{"formula": "In-doped (10-11)[1-210] symmetric tilt GB in hcp Ru", "case": "solute swapped for a Ru atom 2.3 Å from the plane of the boundary, one per 0.66 nm² of boundary area", "xc": "r2SCAN", "remark": "this method missed its lab check", "E_seg relative to a substitutional site in bulk Ru (negative if bound) [eV]": -0.28}